[r2SCAN] orthorhombic Pb5Ge2Sn3 [Imm2]: volume = 35.9 Å³ per atom
[r2SCAN] tetragonal manganese nickel phosphide (MnNi5P) [P4/mmm]: net magnetic moment = 0.63 μB per atom